Within DFT (r2SCAN), AlTa8Zn [P4/mmm] is found to have a density of 14.80 g/cm3, a ΔE vs. competing phases of 64 meV atom⁻¹, a cohesive energy E_c of 6.89 eV atom⁻¹ and an electronic density of states at the Fermi level N(E_F) of 0.73 per eV per atom.